DFT results

Task: estimate the transition-state theory on RPBE//r2SCAN+rVV10 result for the reaction O-H* + O-HfCl3* → (O)2HfCl2* + HCl (later ligand exchange; following O-H* + HfCl4 → O-HfCl3* + HCl; the grafted Hf is bonded to two O and one OH of the surface; one surface proton has also moved) on monoclinic HfO$_2$(001) ALD starting surface with 7.6 bridging hydroxyls (OH) per nm² (1.06 nm² surface cell) (remark: r2SCAN+rVV10 missed its lab check on barriers; may be largely strain; the products lie above the transition state; the saddle may be that of another motion).
Answer: log10 of the rate constant in s⁻¹ at 100 °C 1.9, log10 of the rate constant in s⁻¹ at 200 °C 4.4, log10 of the rate constant in s⁻¹ at 300 °C 6.1 and log10 of the rate constant in s⁻¹ at 400 °C 7.2